DFT results

Compound & Case & Method & Remark & Indium 3d core-level binding energy minus its mean value in the film without defects [eV] \\
\hline
amorphous InGaZnO$_{4}$ (a-InGaZnO$_{4}$) & In atom (with a share of the trapped electrons; neighbours O at 2.13, 2.13, 2.15 and 2.34 Å; nearest metal In at 2.92 Å; 5.3 Å from the defect) at interstitial H (charge -1; as a hydroxyl; nearest metals Zn at 2.4 Å, Ga at 2.6 Å, In at 2.6 Å, In at 2.9 Å and Zn at 3.2 Å) & HSE06 ΔSCF on r2SCAN geometries & not checked against measurements; a learned potential made the glass; it may ionize in a larger cell; metals trap two of the electrons, and in HSE06 such forms are almost never as stable as charge +1; includes a lasting rearrangement of the glass; without the cell's charged background, about 0.2 eV higher per unit of positive charge & -0.29 \\